With HSE06, we obtain for BaSrMn2O5 [P4/mmm] an electronic part of the relative permittivity (ε_el) of 4.92, a real part of the refractive index of 2.22, a Δn of 0.174, an electronic zero-frequency reflectivity R(0) of 0.143 and an electronic polarizability volume of 16.0 Å³ per formula unit.